DFT results

r²SCAN+rVV10 run on MgPSeS2 (C2/m), (001) surface, ending in Se over 2 S, from the bulk band edges finished: VBM depth below vacuum = 6.6 eV
r²SCAN+U run on CoCuF4 (#65), (110) slab, F termination above Co, from the bulk band edges finished: VBM depth below vacuum = 7.0 eV
r²SCAN+rVV10 run on GaBa2LiS4 (#11), (001) slab, Ba termination above S, from the bulk band edges finished: VBM depth below vacuum = 4.2 eV
DFT (r2SCAN) run on monoclinic W2ErKO8, (021) slab, O (out of 3 O) termination above O, K, 2 O (out of 3 O) and W2O, from the bulk band edges (remark: 4f levels left out) finished: VBM depth below vacuum = 7.6 eV
r²SCAN+rVV10 run on CuGd2RbSe4 (#63), (001) slab, Se termination above Gd, from the bulk band edges finished: VBM depth below vacuum = 5.1 eV
hybrid DFT (HSE06) run on C20H12Cd3N14S6 (#2), (001) slab, S (out of NS) termination above 2 H (out of H2N), C, 2 C, N (out of H2N), CN, H, N (out of NS) and Cd, from the bulk band edges finished: VBM depth below vacuum = 7.0 eV
hybrid DFT (HSE06) run on SrCa3Te4 (Cmmm), (221) surface, ending in SrCaTe2 over Ca2Te2, from the bulk band edges finished: VBM depth below vacuum = 4.8 eV
hybrid DFT (HSE06) run on Ta4Li2O11 (#167), (10-14) slab, O (out of TaO2) termination above Li, TaO (out of TaO2) and O, from the bulk band edges finished: VBM depth below vacuum = 7.1 eV